crystal, symmetry, system, method, formation enthalpy [eV]
triclinic Y3PtGa3, #2, "neutral Ga monovacancy (next to 1 Ga and 1 Pt), vs. pure elements, 28 atoms/cell", PBEsol, 2.41